Simulation summary

KSrBiO<sub>3</sub> (space group P-3)
functional: DFT (r2SCAN)
optical dielectric constant calculated with r2SCAN: 3.56

KNaTeO3 (space group R3c, rhombohedral)
functional: DFT (r2SCAN)
optical dielectric constant calculated with r2SCAN: 2.94

BI<sub>3</sub> (triiodoborane) (space group P6<sub>3</sub>/m)
functional: DFT (r2SCAN)
optical dielectric constant calculated with r2SCAN: 3.72

BiCdO3 (space group R3)
functional: DFT (r2SCAN)
optical dielectric constant calculated with r2SCAN: 7.53

macedonite (lead(II) titanate)
functional: DFT (r2SCAN)
optical dielectric constant calculated with r2SCAN: 5.64
expt.: electronic permittivity = 6.25

Cs<sub>2</sub>SnP<sub>2</sub> (space group C2/c)
functional: DFT (r2SCAN)
optical dielectric constant calculated with r2SCAN: 5.41

LuCuO<sub>2</sub> (space group R-3m)
functional: DFT (r2SCAN)
optical dielectric constant calculated with r2SCAN: 4.79

Na<sub>2</sub>MgSnS<sub>4</sub> (space group I-4)
functional: DFT (r2SCAN)
optical dielectric constant calculated with r2SCAN: 3.96

La<sub>2</sub>Pd<sub>2</sub>O<sub>5</sub> (space group P4<sub>2</sub>/m)
functional: DFT (r2SCAN)
optical dielectric constant calculated with r2SCAN: 6.57

SrZn2P2 (space group P-3m1)
functional: DFT (r2SCAN)
optical dielectric constant calculated with r2SCAN: 9.52

Zn2Sb3Br (space group C2/c)
functional: DFT (r2SCAN)
optical dielectric constant calculated with r2SCAN: 10.21

TlSbS<sub>2</sub> (thallium antimony disulfide) (space group C2/c)
functional: DFT (r2SCAN)
optical dielectric constant calculated with r2SCAN: 9.16
expt.: TlSbS2 (P-1): electronic permittivity = 10.732 (300 K, refractive index dispersion)